First-principles data

KGa₂I₃Br₄ [P1] by r²SCAN, static, by perturbation theory => powder's static d 6.49 pm/V, static d for like polarisations in the best direction 10.11 pm/V